Computed values

A neutral Cs vacancy in CsPdTe in C2/m (36-atom cell) was studied in GGA-PBEsol, where its density of states within about 0.4 eV of the Fermi level equals 0.507 states/eV per atom.
Within optPBE-vdW, hexagonal Co4Fe in No. 187 is found to have a density of states within about 0.4 eV of the Fermi level of 1.364 states/eV per atom, a spin polarisation near the Fermi level of -9.78 % and a largest spin moment on one atom of 1.571 μB.
tetragonal Al4Ru2TaTi in No. 99 was studied in r²SCAN, where its density of states within about 0.4 eV of the Fermi level equals 0.585 states/eV per atom.
Within optB88-vdW, V4MoPt5 in P4/mmm is found to have a density of states within about 0.4 eV of the Fermi level of 0.868 states/eV per atom.
Within HSE, monoclinic InPd2Ca2 in No. 15 is found to have a density of states within about 0.4 eV of the Fermi level of 0.336 states/eV per atom.
Within HSEsol, YZr4N4 in I4/m is found to have a density of states within about 0.4 eV of the Fermi level of 0.285 states/eV per atom.
The Pb_Al defect in tetragonal Al2GaY in No. 123 (substituted fraction x = 1/16) was studied in DFT-LDA, where its density of states within about 0.4 eV of the Fermi level equals 0.369 states/eV per atom.
The In_Al defect in cubic AlAg in No. 227 (substituted fraction x = 1/16) was studied in HSE, where its density of states within about 0.4 eV of the Fermi level equals 0.308 states/eV per atom.
Within rev-vdW-DF2, tetragonal InPt2Mg in No. 139 is found to have a density of states within about 0.4 eV of the Fermi level of 0.300 states/eV per atom.
A neutral Rh vacancy in RhAg2In in P4/mmm (32-atom cell) was studied in mBEEF, where its density of states within about 0.4 eV of the Fermi level equals 0.306 states/eV per atom.
The Ca_K defect (14-fold site) in monoclinic K3Sb2 in No. 15 (substituted fraction x = 1/18) was studied in GGA-PBEsol (remark: doubtful: the average over energy may be far from the value at the Fermi level itself, and can even change the other way), where its density of states within about 0.4 eV of the Fermi level equals 0.599 states/eV per atom.
Within HSE12s, the Be_Al defect (6-fold site) in trigonal Al3Cu2 in No. 164 (substituted fraction x = 1/18) is found to have a density of states within about 0.4 eV of the Fermi level of 0.226 states/eV per atom.
Within r²SCAN, Al substituting for Pt in Zr4PtAg in P4/mmm (1 in 4) is found to have a density of states within about 0.4 eV of the Fermi level of 0.641 states/eV per atom.
The Ni_Co defect in orthorhombic Ga3Co2Sr in No. 63 (substituted fraction x = 1/8) was studied in r²SCAN, where its density of states within about 0.4 eV of the Fermi level equals 0.646 states/eV per atom.
Within r2SCAN+rVV10+SOC, a vanadium-on-Mo substitution in orthorhombic Mo2NbSi6 in No. 21 (substituted fraction x = 1/8) (remark: doubtful: the average over energy may be far from the value at the Fermi level itself, and can even change the other way) is found to have a density of states within about 0.4 eV of the Fermi level of 0.282 states/eV per atom.
The Va_P (q = 0) defect (5-fold site) in tetragonal Cu4La3P4O2 in No. 139 (26-atom supercell) was studied in N12, where its density of states within about 0.4 eV of the Fermi level equals 0.251 states/eV per atom.
Within vdW-DF2, the Ta_Hf defect in tetragonal Hf2Ge in No. 140 (substituted fraction x = 1/16) is found to have a density of states within about 0.4 eV of the Fermi level of 0.427 states/eV per atom.
The H_i (q = 0) defect in tetragonal ZnScLa2 in No. 99 (32-atom supercell) was studied in GGA-PBEsol, where its density of states within about 0.4 eV of the Fermi level equals 1.133 states/eV per atom.
cubic Co2Pu in No. 227 was studied in DFT-LDA, where its density of states within about 0.4 eV of the Fermi level equals 3.320 states/eV per atom and its largest spin moment on one atom equals 0.000 μB.
Within r²SCAN, the Ag_Pt defect (next to 3 Co, 7 Ni and 2 Pt) in monoclinic Ni4Pt3Co2 in No. 12 (substituted fraction x = 1/12) is found to have a density of states within about 0.4 eV of the Fermi level of 0.876 states/eV per atom, a spin polarisation near the Fermi level of -67.85 %, a net spin moment of the cell of 32.48 μB and a largest spin moment on one atom of 2.127 μB.
Within GGA-PBEsol, the Zn_Pt defect (next to 6 Pt and 6 Rh) in tetragonal Pt5Rh3 in No. 139 (substituted fraction x = 1/20) is found to have a density of states within about 0.4 eV of the Fermi level of 1.466 states/eV per atom.
Within TM, tetragonal In4Ag3LiBa2 in No. 115 is found to have a density of states within about 0.4 eV of the Fermi level of 0.675 states/eV per atom.
Within HSE, alpha-Sn in No. 227 is found to have a density of states within about 0.4 eV of the Fermi level of 0.034 states/eV per atom.
Within HSE, the Ta_Nb defect (site 1 of 2) in tetragonal MoW5Nb4 in No. 123 (25% Ta-doped) is found to have a density of states within about 0.4 eV of the Fermi level of 0.487 states/eV per atom.